Computed values

With harmonic transition-state theory on optB88-vdW//rev-vdW-DF2, we obtain for the reaction cyclo[CCHCHCHCHCH]* → CHCHCHCCHCH* on Ru(10-11) (remark: the same calculation in rev-vdW-DF2 missed its lab check on barriers) a log10 of the forward rate constant in s⁻¹ (200 °C) of 1.9, a log10 of the forward rate constant in s⁻¹ (300 °C) of 3.9, a log10 of the forward rate constant in s⁻¹ (400 °C) of 5.3 and a log10 of the backward rate constant in s⁻¹ (300 °C) of 3.5.

Calculations on the splitting of surface-bound PO into adsorbed oxygen and phosphorus atoms on Mo(110) with harmonic transition-state theory on optB88-vdW//rev-vdW-DF2 (remark: the same calculation in rev-vdW-DF2 missed its lab check on barriers) yield a log10 of the forward rate constant in s⁻¹ (200 °C) of 11.9, a log10 of the forward rate constant in s⁻¹ (300 °C) of 12.1, a log10 of the forward rate constant in s⁻¹ (400 °C) of 12.2 and a log10 of the backward rate constant in s⁻¹ (300 °C, per site at unit coverages) of -3.4.